Computed values

Calculations on CuF₃(OH)²⁻ (aq) (square planar, doublet) with B3LYP-D4/C-PCM with no outer waters yield a shortest bond length from Cu to F of 1.930 Å, a longest bond length from Cu to F of 1.941 Å and a bond length from Cu to hydroxide of 1.927 Å.